DFT results

bare Al(111), band of the umbrella of CH3 bonded to Si (3 modes per cell) at the reacting site before the step SiMe3* → SiMe2* + Me* (earlier: SiMe3(NMe2) dissociates at its bond to NMe2), 1.1 nm² cell / r2SCAN+rVV10 (remark: such values missed their lab check in r2SCAN+rVV10) / lowest harmonic frequency in the band: 1243 cm-1 / highest harmonic frequency in the band: 1259 cm-1
a-SiO<sub>2</sub> (4.1 OH/nm²), band of the bend of CH bonded to two C and Hf (the 5th highest in wavenumber of 6 such; 2 modes per cell) at the reacting site after the step O-H* + (O)2Hf(C5H5)(NMe2)* → (O)3Hf(C5H5)* + HNMe2 (earlier: HfCp(NMe2)3 binds at O-H and loses NMe2 as HNMe2, then the grafted group loses NMe2 as HNMe2 to another O-H), 1.5 nm² per periodic cell / r2SCAN+rVV10 (remark: such values missed their lab check in r2SCAN+rVV10; one small patch, and a learned potential made the glass; the product may have lower forms) / lowest harmonic frequency in the band: 919 cm-1 / highest harmonic frequency in the band: 927 cm-1 / harmonic vibrational frequency for an electric field normal to the surface: 927 cm-1 / harmonic wavenumber for an electric field parallel to the surface: 920 cm-1
β-Si<sub>3</sub>N<sub>4</sub>(0001) with 6.0 NH<sub>2</sub>/nm² and 6.0 NH/nm², band of the scissor of NH2 bonded to Si (3 modes per cell) at the reacting site before the step N-H* + Ru(EtCp)(dmpd) → N-Ru(EtCp)* + Hdmpd (dmpd = 2,4-dimethylpentadienyl), 1.5 nm² per periodic cell / r2SCAN+rVV10 (remark: such values missed their lab check in r2SCAN+rVV10) / lowest harmonic frequency in the band: 1525 cm-1 / highest harmonic frequency in the band: 1533 cm-1 / harmonic vibrational frequency for an electric field normal to the surface: 1533 cm-1 / harmonic wavenumber for an electric field parallel to the surface: 1526 cm-1
hydroxylated α-Al2O3(0001), with 15.3 bridging OH per nm², band of the bend of OH bonded to two Al (the highest in wavenumber of 3 such; 6 modes per cell) at the reacting site before the step O-H* + HfBr4 → O-HfBr3* + HBr, 1.4 nm² cell / r2SCAN+rVV10 (remark: such values missed their lab check in r2SCAN+rVV10) / lowest harmonic frequency in the band: 887 cm-1 / highest harmonic frequency in the band: 971 cm-1 / harmonic vibrational frequency for an electric field normal to the surface: 934 cm-1 / harmonic wavenumber for an electric field parallel to the surface: 921 cm-1
bare Mo(110), band of the C-C stretch of CH3 bonded to C (2 modes per cell) at the reacting site after the step ZnEt2 → ZnEt* + Et*, 1.1 nm² cell / r2SCAN+rVV10 (remark: such values missed their lab check in r2SCAN+rVV10; the product may have lower forms) / lowest harmonic frequency in the band: 970 cm-1 / highest harmonic frequency in the band: 1003 cm-1
hydroxylated monoclinic HfO2(001), with 7.6 bridging OH per nm², band of the bend of OH bonded to two Hf (the highest in wavenumber of 3 such; 4 modes per cell), 1.1 nm² cell / r2SCAN+rVV10 (remark: such values missed their lab check in r2SCAN+rVV10) / lowest harmonic frequency in the band: 1108 cm-1 / highest harmonic frequency in the band: 1112 cm-1
clean Ir(111) surface, band of the Ir-H stretch of IrH bonded to 9 Ir (2 modes per cell) at the reacting site after the step H2 → H* + H* (H2 dissociates at a bond to H), 1.0 nm² per periodic cell / r2SCAN+rVV10 (remark: such values missed their lab check in r2SCAN+rVV10; the product may have lower forms) / lowest harmonic frequency in the band: 2195 cm-1 / highest harmonic frequency in the band: 2199 cm-1
clean W(110) surface, band of the Mo-F stretch of F bonded to Mo and W (mixed with the W-F stretch of F bonded to Mo and W; 2 modes per cell) at the reacting site after the step MoF6 → MoF5* + F*, 1.1 nm² per periodic cell / r2SCAN+rVV10 (remark: such values missed their lab check in r2SCAN+rVV10; the product may have lower forms) / lowest harmonic frequency in the band: 463 cm-1 / highest harmonic frequency in the band: 483 cm-1
otherwise H-saturated Si(110) surface, band of the bend of SiH bonded to three Si (4 modes per cell) beside the reacting site before the step SiH3Cl(g) → SiH3* + Cl* (at two bonded surface atoms (bare Si and bare Si)), 1.3 nm² per periodic cell / r2SCAN+rVV10 / lowest harmonic frequency in the band: 605 cm-1 / highest harmonic frequency in the band: 642 cm-1
clean Ru(0001) surface, band of the skeletal bend at C bonded to O and W (mixed with the skeletal bend at C bonded to O, two Ru and W; skeletal bend at W bonded to five C and four Ru; the lower in wavenumber of 2 such; 2 modes per cell) at the reacting site before the step W(CO)5* → W(CO)4* + CO* (earlier: W(CO)6 dissociates at its bond to CO), 1.0 nm² per periodic cell / r2SCAN+rVV10 (remark: such values missed their lab check in r2SCAN+rVV10) / lowest harmonic frequency in the band: 367 cm-1 / highest harmonic frequency in the band: 376 cm-1